{"formula": "hexagonal Zr4C2BiSb", "sg": "P-6m2, No. 187", "xc": "DFT-r2SCAN", "lightness (L*)": 76, "colour parameter a*": -1, "colour coordinate b*": 6, "C*ab": 7}
{"formula": "rhombohedral Pt6Ba2BSb", "sg": "R-3m, No. 166", "xc": "DFT-r2SCAN", "lightness (L*)": 79, "colour parameter a*": -2, "colour coordinate b*": 7, "C*ab": 7}
{"formula": "tetragonal Ga2PtPd9", "sg": "P4/mmm, No. 123", "xc": "DFT-r2SCAN", "lightness (L*)": 83, "colour parameter a*": 1, "colour coordinate b*": 4, "C*ab": 4}
{"formula": "rhombohedral AgSbTe2", "xc": "r2SCAN+rVV10", "lightness (L*)": 89, "colour parameter a*": -2, "colour coordinate b*": -2, "C*ab": 3}